ScMgRh2Ga2 [P-3m1, #164]
functional: r²SCAN
resistivity × MFP, worst axis: 30.1 ×10⁻¹⁶ Ω m²

Mg14ZnSn [P-6m2, #187]
functional: r²SCAN
resistivity × MFP, worst axis: 14.9 ×10⁻¹⁶ Ω m²